DFT results

When an In atom (bonded to 6 O at 2.11 to 2.48 Å) in In2O3 (amorphous) (defect-free, melt-quenched sample 2) is calculated with LAK on r2SCAN geometries (remark: such values missed their lab check, which had only other elements; a learned potential made the glass), the ¹¹⁵In NMR quadrupolar coupling parameter C_Q is 266 MHz.
We ran r²SCAN on an In atom (bonded to 6 O; to 5 O without the defect; 4.00 Å from the defect) at an O vacancy holding one H (charge -1; as H on metal; the missing O was bonded to 3 In; nearest metals In at 2.1 Å, In at 2.2 Å, In at 2.3 Å, In at 2.6 Å and In at 3.6 Å) in amorphous 10:1:1 indium-gallium-zinc oxide (remark: such values missed their lab check, which had only other elements; a learned potential made the glass; it may ionize in a larger cell; metals trap two of the electrons, and in HSE06 such forms are almost never as stable as charge +1) and found that its ¹¹⁵In NMR quadrupolar coupling parameter C_Q is 236 MHz and its quadrupole asymmetry parameter η is 0.88.